DFT results

r2SCAN predicts that RhNbTa₄ in Cmmm, orthorhombic has a bare conduction-electron plasma energy Ep of 4.96 eV, a minimum unscreened plasma energy over polarizations of 3.98 eV, a negative of the ratio of the real to the imaginary part of the permittivity at 633 nm of 0.12, a total solar absorptance of an opaque surface of 34 %, a luminous transmittance T_lum for a 10 nm thin film of 13 % and an absorptive part ε2 of the interband dielectric function averaged from 800 to 2500 nm of 51.
r²SCAN+U predicts that Mg₃V₄P₆O₂₄ in P-1, triclinic has a computed direct gap Eg^dir of 1.69 eV.
r2SCAN gives Pd₆Mn₂Sb in C2/m, monoclinic a first-neighbor distance r(Mn–Pd) of 2.59 Å and a first-neighbor distance r(Pd–Sb) of 2.71 Å.
r²SCAN+rVV10 predicts that SI₂O₆ in C2/c, monoclinic has a stiffness coefficient c44 of 8.6 GPa, a stiffness coefficient c55 of 8.3 GPa, a stiffness coefficient c66 of 46.0 GPa, a stiffness coefficient c15 of 1.2 GPa, a stiffness coefficient c25 of 2.0 GPa and a stiffness coefficient c35 of 0.7 GPa.